Formula & Space group & System & Method & Remark & Result \\
\hline
pyrochlore La$_2$Zr$_2$O$_7$ & - & (211)-oriented surface, top layer a half layer of LaZr, then 2 O & r²SCAN & - & filled surface states above valence top 0.78 eV; empty surface states below conduction bottom 1.39 eV; tensile surface stress averaged over directions 0.3 N/m \\
B-Ta$_2$O$_5$ & - & Gd$_{Ta}$ defect & HSE06 & further charges may be stable & emission width at 300 K (electron capture at charge -1) 0.78 eV \\
Au1 La2 Pd3 Sn2 & P3m1, no. 156 & (10$\bar{1}$1)-oriented surface, top layer La, then Pd & r²SCAN & - & work function 2.83 eV \\
walstromite (BaCa$_2$Si$_3$O$_9$) & - & F$_{O}$ defect, 2i site, fractional coordinates 0.4, 0.11, 0.23, growth regime where this defect forms most readily & r²SCAN with HSE06 band edges & - & formation energy with Fermi level in mid gap 0.53 eV \\